* hydroxylated monoclinic HfO2(-111) surface (2.3 terminal OH/nm², 2.3 bridging OH/nm²), surface Hf atom (bonded to 6 O, and to O of the adsorbate; 1.6 Å below the adsorbate-free surface's top heavy atom) beside the adsorbed product of the step O-H* + Ir(acac)3 → O-Ir(acac)2* + Hacac, coverage 0.76 × 10¹⁴ cm⁻²: PBEsol ΔSCF on r²SCAN+rVV10 geometries (remark: its lab check passed, but had no case like this; its calibration, in a metal, may not carry over; the product may have lower forms; less sure for a transition metal in a compound) Hf 4f7/2 BE (vs. E_vac of the adsorbate-free surface, one-point calibration to experiment) 21.07 eV